r2SCAN gives Be₂ZnSe₂Te (I4̄m2, No. 119) an electron effective mass of 0.39 m_0. r2SCAN+rVV10 gives TaGaSeCl₄ (C2, No. 5) (remark: doubtful) an electron effective mass of 1.86 m_0. PBEsol gives SrYCuS3 (Cmcm) an electron effective mass of 0.69 m_0. r2SCAN gives K₂SnHfTeSe₃ (Pm, No. 6) (remark: doubtful) an electron effective mass of 0.51 m_0.